{"formula": "rutile O2Sn", "case": "Ce_Sn, at the chemical potential limit most favorable to the defect", "xc": "r2SCAN with HSE06 band edges", "formation energy with the Fermi level at midgap [eV]": 1.42}